r²SCAN gives Y5N4 (C2/c, monoclinic) a computed band gap of 0.0 eV.

r2SCAN+U gives V2LuCaO6 (P21, monoclinic) a shear modulus μ of 100 GPa and an elastic modulus of 256 GPa.

r2SCAN+U gives RuInNi2O6(10-17) (R3, rhombohedral) (remark: may be polar) an E_surf of 1.3 J/m².

r²SCAN predicts that Sc2RhO5 (R-3m) (remark: the magnetic order is undecided) has a magnetization M of 0.1 μB/atom.

r²SCAN gives rutile-type RuO2 (non-spin-polarized) a volumetric mass density of 7.09 g/cm^3, a cohesive energy of 5.18 eV atom⁻¹ and a DOS at the Fermi level of 0.486 per eV per atom. In the lab, RuO2 (P42/mnm) shows a cohesive energy of 5.02 eV per atom (heats of formation). In the lab, RuO2 (tetragonal, P42/mnm) shows a density of 6.97 g/cm³ (relative density).

r²SCAN predicts that ZnPt3O4 (Cmmm) has a bulk modulus K of 188 GPa.

r²SCAN predicts that YAg2ScO4 (R-3m) has a volumetric mass density of 5.97 g/cm^3, a ΔE vs. competing phases of 174 meV atom⁻¹ and a cohesive energy of 5.47 eV atom⁻¹.

r²SCAN predicts that Zr3N (Pnma, orthorhombic) has a magnetization M of 0.0 μB/atom.

r²SCAN gives Fe7Nb4Zr2 (R-3m, rhombohedral) a bulk modulus K of 156 GPa.

r2SCAN+rVV10 gives 1T''-NbTe2 a bulk modulus K of 41 GPa.

r2SCAN+rVV10 gives TaNF2 (Pmc21) a formation enthalpy of -2.5 eV atom⁻¹.

r2SCAN+rVV10 predicts that GaFeAg2Te4 (P-4m2, tetragonal) has a mean atomic volume of 30 Å^3/atom.

r2SCAN+U predicts that CrInO3 (R3c, rhombohedral) has a volumetric mass density of 6.48 g/cm^3.

r2SCAN+rVV10 predicts that Ti2BiO6 (P-1, triclinic) has a mean atomic volume of 12 Å^3/atom.

r²SCAN predicts that Ta4TiC4As(0001) (P63/mmc, hexagonal) has an E_surf of 1.2 J/m².

r²SCAN gives Sc2CaSrO5 (C2/m, monoclinic) a mean atomic volume of 13 Å^3/atom.